First-principles data

* tetragonal Al4Ba [I4/mmm]: PBE+D4 density of states within about 0.4 eV of the Fermi level 0.282 states/eV per atom
* TaReSi4 [C2/m], (110) surface, 9.0 Å film: DFT (PBEsol) work function 4.93 eV
* monoclinic aluminum trichloride (AlCl3) [C2/m], substitutional Zn impurity at the Al site, under -1.5% of biaxial strain in the (001) plane, 25% Zn: PBE+D3(BJ) lattice constant a 5.846 Å, lattice constant b 10.12 Å, lattice constant c 6.154 Å, mean distance from the doped site to its 6 nearest neighbours 2.413 Å, change in volume per atom 0.106 %
* trigonal CoCu3Sn4(10-10) [P-3m1], 3.5 Å film: DFT (PBEsol) work function 4.44 eV
* monoclinic Cd5Hg2Mg3S2Se8 [Pm]: DFT (PBEsol) hole mass (harmonic mean over directions) 0.174 m_e, energy of mixing from Cd4HgSSe4 and Mg4HgSSe4 in the R3m structure 4.941 meV/atom
* Al3InN4 [P-43m], Cd substituting for In, 1 in 4: revTPSS (remark: doubtful: it includes the strain energy of another functional's geometry) substitution energy 2.47 eV
* Nb3CN2 [Amm2]: DFT (PBE) lattice constant a 2.929 Å, lattice constant b 9.228 Å, lattice constant c 5.229 Å, density 7.490 g/cm³, mean distance to the nearest neighbour 2.098 Å, mean distance from Nb to its 3 nearest neighbours 2.145 Å
* rhombohedral AlAs4Ga3(11-20) [R3m], 6.0 Å film: DFT (PBEsol) surface energy 0.76 J/m²
* tetragonal HfN2Zr(110) [P4/mmm], 6.8 Å film: optB88-vdW computed band gap 0.00 eV
* D022 zirconium trialuminide(100), 7.9 Å film: DFT (PBE) density of states within about 0.2 eV of the Fermi level 0.682 states/eV per atom
* orthorhombic NTiZr [Cmmm]: DFT (PBEsol) computed band gap 0.00 eV
* trigonal GeSi3Sn2 [P3m1], neutral Ge on the Si site (next to 3 Si and 1 Sn), 24-atom cell: r2SCAN meta-GGA mean outward shift of the defect site's first shell of neighbours 0.042 Å, largest shift of a host atom 0.043 Å
* HfS3SeSn, two-dimensional crystal: HSE06 hybrid DFT (remark: doubtful) ionization energy 6.75 eV
* tetragonal Ga2In2K [I4/mmm], neutral Ga on the In site, 25-atom cell, from the pure elements: r2SCAN meta-GGA formation energy 0.17 eV
* Tl2GeCl3I3 [R3m]: DFT (PBE) volume 36.8 Å³ per atom
* cubic AgAlCoPt [F-43m]: r2SCAN meta-GGA (remark: doubtful) magnetic moment 0.41 μB per atom